First-principles data

m-ZrO₂, O-site Cl neighboring the F interstitial (Cl_O–Fᵢ), charge -1, spin 1/2, on the O site with 3 Zr at a mean 2.09 Å, about C1 symmetry, nucleus: Zr with 7 O at 2.04 to 2.35 Å and 1 Cl at 3.26 Å, 4.01 Å from the atom with the most spin; PBEsol on HSE06 geometries (remark: not checked against measurements; the sign means little, as η is near 1); quadrupole coupling eQVzz/h of ⁹¹Zr: 27.3 MHz